| Compound | System | Theory | Remark | Isotropic hyperfine interaction with the oxygen-17 nucleus [MHz] | Axial component of the ¹⁷O hyperfine tensor, (A∥ − A_iso)/2 [MHz] |
|---|---|---|---|---|---|
| corundum (alumina) | Mg-Zn pair (Mg_Al–Zn_Al), charge 0, spin 1, about C1 symmetry, nucleus: O with 3 Al at 1.87 to 2.00 Å and 1 Zn at 2.05 Å, 2.63 Å from the atom with the most spin | r2SCAN on HSE06 geometries | in a test radical the isotropic part was over 25% off the all-electron value | -14.3 | -14.1 |